{"compound": "AlSnTe₃ (aluminum tin telluride)", "space_group": "P3̄1m", "system": "(0001) in-plane biaxial strain of -1%", "method": "LDA (VWN)", "theoretical lowest direct bandgap [eV]": 0.648}